DFT results

a C dangling bond (backed by three C, a C on a Si site of the top layer) with N in place of the C near the interface of SiO2 on the polar faces of 4H-SiC (model 4), 1.1 Å into the 4H-SiC from interface 1, the Si face, (0001), of 4H-SiC against SiO2; HISS (remark: one site in one model; not checked against measurements); passivation reaction energy (negative if exothermic) exchanging atoms with N2 molecules and graphite (Fermi level at mid-gap of 4H-SiC): 0.57 eV